DFT results

DD-RSH-CAM run on CaBe2N2 in I4/mcm finished: theoretical DD-RSH-CAM minimum direct gap minus fundamental gap = 0.18 eV
DD-RSH-CAM with spin-orbit coupling run on kyawthuite (BiSbO4) in C2/c finished: theoretical DD-RSH-CAM minimum direct gap minus fundamental gap = 0.31 eV
DD-RSH-CAM with spin-orbit coupling run on LiCaSb in F-43m finished: theoretical DD-RSH-CAM minimum direct gap minus fundamental gap = 0.60 eV
DD-RSH-CAM with spin-orbit coupling run on Hg2SnSe4 in I-4 finished: theoretical DD-RSH-CAM minimum direct gap minus fundamental gap = 0.00 eV
DD-RSH-CAM with spin-orbit coupling run on CsLaTe2 in R-3m finished: theoretical DD-RSH-CAM minimum direct gap minus fundamental gap = 0.59 eV
DD-RSH-CAM with spin-orbit coupling run on defect chalcopyrite CdAl2Te4 finished: theoretical DD-RSH-CAM minimum direct gap minus fundamental gap = 0.01 eV
DD-RSH-CAM with spin-orbit coupling run on SrUO4 in R-3m finished: theoretical DD-RSH-CAM minimum direct gap minus fundamental gap = 0.31 eV
DD-RSH-CAM with spin-orbit coupling run on Sn3S2Br2 in C2/m finished: theoretical DD-RSH-CAM minimum direct gap minus fundamental gap = 0.31 eV
DD-RSH-CAM with spin-orbit coupling run on GaSiS in R-3m finished: theoretical DD-RSH-CAM minimum direct gap minus fundamental gap = 0.00 eV
DD-RSH-CAM with spin-orbit coupling run on GaSe in P-3m1 finished: theoretical DD-RSH-CAM minimum direct gap minus fundamental gap = 0.00 eV
DD-RSH-CAM with spin-orbit coupling run on AgInSiTe4 in I-4 finished: theoretical DD-RSH-CAM minimum direct gap minus fundamental gap = 0.00 eV
DD-RSH-CAM with spin-orbit coupling run on Zn2H3(BF4) in Cm finished: theoretical DD-RSH-CAM minimum direct gap minus fundamental gap = 0.25 eV